Calculated properties

compound & space group & case & theory & remark & result \\
\hline
thermal ALD of Rh on Rh(211) using sequential pulses of Rh(EtCp)(COD), O2 and H2 & - & doses: 10 Pa for 2 s then 100 Pa for 10 s then 100 Pa for 10 s, with 5 s purges, cod: 1,5-cyclooctadiene & a mean-field microkinetic model on r2SCAN+rVV10//rev-vdW-DF2 (worse than guessing on published processes) & this model missed its lab check; every site acts as a step edge in the model; the precursor already loosens a ligand as it lands; the model has no sink for the precursor's carbon, so any that stays limits growth; saturation is unsure, as dense layers rebuild the surface; the slab's lower magnetic state isn't used & lowest temperature of the ALD window (scanned from 50 to 400 °C) 200 °C \\
pre-reactive complex for gas-phase ligand exchange between AlH2(C2H5) and BH3 to form AlH3 and BH2CH2CH3 & - & in the singlet electronic state & PBE0-D3(BJ)//ωB97X-D3(BJ) & not checked against measurements & enthalpy at 298 K relative to the separated reactants -188.2 kJ/mol \\
baddeleyite (ZrO2) & - & chlorine–gallium complex (ClO–GaZr), charge +1, spin 1/2, on the O site with 3 Zr at a mean 2.09 Å, about C1 symmetry, nucleus: Zr with 7 O at 2.06 to 2.37 Å, 2.11 Å from the atom with the most spin & r2SCAN on HSE06 geometries & this charge is never the stable one; the isotropic part lacks core polarization; in a test radical the isotropic part was over 25% off the all-electron value & axial ⁹¹Zr hyperfine coupling b (A∥ = a + 2b) 0.42 MHz \\
InGaZnO4 & P2/m & Sn on Ga's site next to Zn on Ga's site, with its cations ordered, net spin 1 μB at charge +1 and 0 μB at charge 0 & HISS & such values missed their lab check & vertical emission energy if radiative (electron capture at charge +1) 1.94 eV; vertical photoionization energy (hole release from charge +1) 2.11 eV \\